HSE06 predicts that CaLa2GeO6 (R-3) has an atomic volume of 13.1 Å³ per atom. r²SCAN gives the (011) surface of YFe6Ga6 (Immm) a WF of 4.23 eV. PBEsol gives Ni$_4$Mn (No. 87) an E$_f$ of -0.02 eV/atom. the study of adsorption in HSE06+D4 (starting from r2SCAN's structures) predicts that the (1$\bar{1}$1) Ni$_8$GeSi$_7$ surface (No. 2) has a H* adsorption energy ΔE$_{ads}$ (hybrid DFT, HSE06+D4) of -0.61 eV, a S* adsorption energy ΔE$_{ads}$ (hybrid DFT, HSE06+D4) of -1.81 eV and a hydrogen adsorption energy minus sulfur adsorption energy using HSE06 with the D4 dispersion correction of 1.20 eV.